Computed values

1. Ni6SiGe (space group P4/mmm), -1% uniaxial strain along [100]: PET-OMat-S (machine-learned potential) strain energy per atom 0.645 meV atom⁻¹, applied uniaxial stress (σ > 0 for tension) -1.870 GPa
2. GeBiSbTe4 (space group Cm), -2.4% biaxial strain parallel to (100): r²SCAN+rVV10 strain energy per atom 9.771 meV atom⁻¹, average in-plane stress (σxx + σyy)/2 (tensile > 0) -2.045 GPa
3. BaRhSi (space group P213), -3% biaxial strain in the (110) plane: CHGNet 0.3.0 (machine-learned potential) strain energy per atom 8.027 meV atom⁻¹, average in-plane stress (σxx + σyy)/2 (tensile > 0) -1.755 GPa
4. KLaSn2O6 (space group I-42m), -2% biaxial strain parallel to (001): DFT-r2SCAN strain energy per atom 10.61 meV atom⁻¹, average in-plane stress (σxx + σyy)/2 (tensile > 0) -6.279 GPa
5. CaAs (space group P-62m), uniaxially strained by +0.5% along [0001]: MACE-MPA-0 (machine-learned potential) strain energy per atom 0.193 meV atom⁻¹, applied uniaxial stress (σ > 0 for tension) 0.462 GPa
6. LaFCl2 (space group P6_3/mmc), -1.6% biaxial strain parallel to (0001): vdW-DF-C09 strain energy per atom 6.741 meV atom⁻¹, average in-plane stress (σxx + σyy)/2 (tensile > 0) -3.023 GPa
7. Sr2AuAsO6 (space group C2/m), -1.5% biaxial strain parallel to (010): MACE-MPA-0 (machine-learned potential) strain energy per atom 3.433 meV atom⁻¹, average in-plane stress (σxx + σyy)/2 (tensile > 0) -2.692 GPa
8. AlB4N5 (space group I-4), uniaxially strained by -1.5% along [001]: PET-MAD-S 1.6 (machine-learned potential) strain energy per atom 2.409 meV atom⁻¹, applied uniaxial stress (σ > 0 for tension) -7.800 GPa
9. Ti5Al (space group Cmmm), +0.8% biaxial strain parallel to (001): DFT-r2SCAN strain energy per atom 0.657 meV atom⁻¹, average in-plane stress (σxx + σyy)/2 (tensile > 0) 1.132 GPa
10. AlGaTeSSe (space group Pc), +3.38% [100]/[010] shear strain: PET-OMat-S+D3(BJ) (machine-learned potential) strain energy per atom 2.350 meV atom⁻¹, τ 0.804 GPa
11. TaMo3 (space group Immm), uniaxially strained by -2% along [001]: PET-OMAD-S (machine-learned potential) strain energy per atom 4.363 meV atom⁻¹, applied uniaxial stress (σ > 0 for tension) -4.401 GPa
12. PtPd5As (space group P4/mmm), -1.5% biaxial strain parallel to (001): MACE-MPA-0 (machine-learned potential) strain energy per atom 4.181 meV atom⁻¹, average in-plane stress (σxx + σyy)/2 (tensile > 0) -2.870 GPa
13. Ta3Os (space group Pm-3n), under uniaxial strain of +1.5% in the [110] direction, other dimensions fixed: MACE-MPA-0 (machine-learned potential) strain energy per atom 4.286 meV atom⁻¹, applied uniaxial stress (σ > 0 for tension) 5.220 GPa
14. InGaN2 (space group R3m), +1.2% shear strain between [11-20] and [1-100]: SevenNet-0+D3(BJ) (machine-learned potential) strain energy per atom 0.431 meV atom⁻¹, τ 0.846 GPa
15. B4SbAsP2 (space group Pm), +1.5% [010]/[001] shear strain: MACE-MPA-0 (machine-learned potential) strain energy per atom 0.504 meV atom⁻¹, τ 0.772 GPa
16. Fe2Pd3Pt2Ni (space group Amm2), -4.5% uniaxial strain along [010], other dimensions held: EAM (force field) strain energy per atom 29.39 meV atom⁻¹, applied uniaxial stress (σ > 0 for tension) -16.40 GPa
17. SrSb4O6Br2 (space group I4/mmm), -1.5% biaxial strain parallel to (001): vdW-DF3-opt1 strain energy per atom 4.809 meV atom⁻¹, average in-plane stress (σxx + σyy)/2 (tensile > 0) -2.838 GPa
18. 3R-copper indium oxide, +3% [1-100]/[11-20] shear strain: PET-OMat-S (machine-learned potential) strain energy per atom 1.983 meV atom⁻¹, τ 1.511 GPa
19. AuIn2 (space group Fm-3m), biaxially strained by +3% in the (110) plane, cell otherwise fixed: PET-MAD-S 1.6 (machine-learned potential) strain energy per atom 16.23 meV atom⁻¹, average in-plane stress (σxx + σyy)/2 (tensile > 0) 3.374 GPa
20. rock-salt lead(II) telluride (space group Fm-3m), +1.2% [110]/[001] shear strain: DFT-PBEsol strain energy per atom 0.221 meV atom⁻¹, τ 0.177 GPa
21. alpha-lead(IV) oxide, under uniaxial strain of -2.4% in the [100] direction, other dimensions fixed: DFT-r2SCAN strain energy per atom 5.519 meV atom⁻¹, applied uniaxial stress (σ > 0 for tension) -4.924 GPa
22. HfTi2Te6 (space group P-31m), +2.4% biaxial strain parallel to (0001): rev-vdW-DF2 strain energy per atom 8.031 meV atom⁻¹, average in-plane stress (σxx + σyy)/2 (tensile > 0) 2.037 GPa
23. WNi3 (space group P6_3/mmc), +3.6% biaxial strain parallel to (11-20): PET-OMat-S (machine-learned potential) strain energy per atom 35.72 meV atom⁻¹, average in-plane stress (σxx + σyy)/2 (tensile > 0) 13.10 GPa
24. LuHI2 (space group P6_3/mmc), uniaxially strained by -0.8% along [11-20]: PET-MAD-S 1.6+D3(BJ) (machine-learned potential) strain energy per atom 0.409 meV atom⁻¹, applied uniaxial stress (σ > 0 for tension) -0.718 GPa
25. Mg2GeSiO6 (space group Cc), uniaxially strained by -1.2% along [001]: MACE-MPA-0 (machine-learned potential) strain energy per atom 0.926 meV atom⁻¹, applied uniaxial stress (σ > 0 for tension) -2.264 GPa
26. TaMo15 (space group Pm-3m), +1.5% biaxial strain parallel to (001): EAM (force field) strain energy per atom 10.45 meV atom⁻¹, average in-plane stress (σxx + σyy)/2 (tensile > 0) 6.977 GPa
27. ScBi3Sb2Te9 (space group P3m1), under uniaxial strain of +1% in the [11-20] direction, other dimensions fixed: r²SCAN+D3(BJ) strain energy per atom 0.708 meV atom⁻¹, applied uniaxial stress (σ > 0 for tension) 0.700 GPa
28. CaMn2Sb2 (space group P-3m1), +1% biaxial strain parallel to (0001): PET-OMat-S (machine-learned potential) (remark: not the ground state; doubtful: it relaxed to a cell whose proportions differ from the given one's by over 8%) strain energy per atom 1.033 meV atom⁻¹, average in-plane stress (σxx + σyy)/2 (tensile > 0) 0.640 GPa
29. tetragonal triuranium silicide, +2.4% biaxial strain parallel to (100): PET-OMat-S (machine-learned potential) strain energy per atom 18.28 meV atom⁻¹, average in-plane stress (σxx + σyy)/2 (tensile > 0) 6.098 GPa
30. Ge5Se7 (space group C2/m), uniaxially strained by +1% along [100]: SevenNet-0 (machine-learned potential) strain energy per atom 0.217 meV atom⁻¹, applied uniaxial stress (σ > 0 for tension) 0.276 GPa
31. Pr2O3 (space group P-3m1), -3.6% biaxial strain in the (11-20) plane: MACE-MPA-0 (machine-learned potential) strain energy per atom 21.51 meV atom⁻¹, average in-plane stress (σxx + σyy)/2 (tensile > 0) -6.194 GPa
32. Zn3STe2 (space group C222), -1.5% biaxial strain parallel to (001): DFT-PBEsol strain energy per atom 3.078 meV atom⁻¹, average in-plane stress (σxx + σyy)/2 (tensile > 0) -1.474 GPa